DFT results

1. Tb$_2$PdO$_4$ [Cmce, #64]: r²SCAN heat of formation -2.9 eV per atom
2. NaGdO$_2$ [R-3m, #166]: r²SCAN heat of formation -2.9 eV per atom
3. cubic Ga<sub>3</sub>RuBa [Pm-3m, #221], (310) surface plane: r²SCAN electron work function 3.5 eV
4. monoclinic UFeGe [P21/m], neutral Fe vacancy, Fe-rich: r²SCAN formation energy 0.8 eV
5. AgCuHgSnSe$_4$ [I-4, #82]: r²SCANh calculated E$_g$ (direct) 0.28 eV, D$_{calc}$ 6.38 g/cm3, decomposition energy (negative if stable) 12 meV/atom
6. CuBe2GaTe4 [I-42m]: r²SCAN+rVV10 compression modulus 60 GPa
7. Ge4Te3S [Pmn21], (110) surface: r²SCAN ionization potential (IP) 4.8 eV
8. Ba3Ga5 [P63/mmc], (10-14) surface: r²SCAN electron work function 2.7 eV
9. Ho$_8$Cr$_7$O$_{28}$(PO$_4$) [I222, #23]: r²SCAN+U compression modulus 147 GPa
10. Cu$_2$Te$_3$ [C2/m, #12], neutral copper-site vacancy: r²SCAN+rVV10 vacancy-induced change in total magnetic moment 0.00 μB
11. CuGaSeS [Cc, #9]: r²SCAN cell volume per atom 20 Å^3/atom
12. Lu$_2$MgNi$_9$ (10-11) [R3m, #160]: r²SCAN surface formation energy 2.1 J m⁻²
13. CaScSb (001) [I4/mmm, #139]: r²SCAN+rVV10 surface formation energy 0.6 J m⁻²
14. Zr$_2$O [P-3m1, #164]: r²SCAN cell volume per atom 16 Å^3/atom
15. Ta$_5$Ru [C2/m, #12]: r²SCAN D$_{calc}$ 16.24 g/cm3, decomposition energy (negative if stable) -15 meV/atom, cohesive energy 7.91 eV per atom, N(E$_F$) 0.66 per eV per atom
16. Cu$_2$CdGeTe$_3$Se [Cm, #8], hydrogen interstitial defect: r²SCAN+rVV10, against HSE06's band edges distance of the deepest charge transition level from the closer band edge 0.19 eV, donor ionization energy ΔE$_D$ from the conduction band edge 0.19 eV, acceptor ionization energy 0.46 eV, defect formation energy of interstitial hydrogen in the +1 charge state for E$_F$ at the top of the valence band 1.38 eV